B4 Mg1 (Pnma, No. 62) by r²SCAN => bulk over shear modulus 1.38, longitudinal sound speed 11.3 km/s, transverse sound speed 6.88 km/s, mean sound speed 7.60 km/s, Debye temperature 1093 K, minimum lattice thermal conductivity 3.3 W/(m K)
NASICON-type RbSn2(PO4)3 by r²SCAN => hydrostatic bulk modulus 57.8 GPa
HfNbMo6 (Amm2) by r²SCAN => mean Bader charge (Hf) 1.12 e, mean Bader charge (Nb) 0.60 e, mean Bader charge (Mo) -0.29 e
Cr1 K1 O6 U1 (P2_1/c, No. 14) by r²SCAN+U shifted to the HSE06 gap => refractive index at 589 nm (nearly perpendicular to the ab plane) 1.96, refractive index at 589 nm (along b) 2.00, refractive index at 589 nm (at 5° from a) 2.06
L10 TiGa by r²SCAN => reflectance (450 nm) 46 %, reflectance (550 nm) 47 %, reflectance (633 nm) 49 %, reflectance (650 nm) 49 %
O24 Os4 Sr11 (C2/c, No. 15) by r²SCAN => electron density of states mass 5.5 m_e, effective density of conduction states at 300 K 3.2e+20 per cm³, distance to the next conduction band of its spin 0.00 eV, hole mass 19 m_e, hole density of states mass 12 m_e, effective density of valence states at 300 K 1e+21 per cm³
Cl1 F1 Ra1 (P4/nmm, No. 129) by r²SCAN+rVV10 => nearest neighbours (Ra–F) 2.72 Å, nearest neighbours (Ra–Cl) 3.28 Å
AgMn2GeTe4 (I-42m) by r²SCAN+rVV10 => states at the Fermi level 0.041 per eV per atom